Simulation summary

When a MoS2 nanosheet one layer thick, carrying 0.7 O adatoms per square nanometre (1.40 nm² cell) is calculated with r2SCAN+rVV10 (remark: from a provisional projection), the mean ICOHP of the intact back bonds to Mo before the modification (surface S bonded to 1 O of the added atoms) is -3.46 eV and the mean ICOHP of the intact back bonds to Mo after the modification (surface S bonded to 1 O of the added atoms) is -3.53 eV.

We ran r2SCAN+rVV10 on bare Mo(100) following chlorine adsorption, 15.2 × 10¹⁴ cm⁻² Cl added (0.79 nm² cell) (remark: a rebuilt layer, which a real surface needn't reach; from a provisional projection; r2SCAN+rVV10's magnetism here may be an artefact) and found that its mean ICOHP of the intact back bonds to Mo before the modification (surface Mo bonded to 3 Cl of the added atoms) is -2.21 eV and its mean ICOHP of the intact back bonds to Mo after the modification (surface Mo bonded to 3 Cl of the added atoms) is -1.83 eV.